| formula | space group | case | functional | mean lattice thermal conductivity at 300 K [W/(m K)] | lattice thermal conductivity across the c axis at 300 K [W/(m K)] | lattice thermal conductivity along the c axis at 300 K [W/(m K)] | mean lattice thermal conductivity at 300 K with a single isotope of each element [W/(m K)] |
|---|---|---|---|---|---|---|---|
| Al2PSb | P3m1 | - | PET-OMat-S (machine-learned potential) | 25.81 | 29.34 | 18.74 | 26.21 |
| ScAlN2 | P-4m2 | -2% biaxial strain in the (001) plane | PET-OMat-S+D3(BJ) (machine-learned potential) | 102.6 | 120.1 | 67.58 | 102.7 |
| YScV2O8 | I-4m2 | - | r²SCAN | 3.389 | 3.197 | 3.772 | 3.391 |
| In2Al3N5 | R-3m | at 2.5 GPa | PET-OMat-S (machine-learned potential) | 9.057 | 10.21 | 6.745 | 9.065 |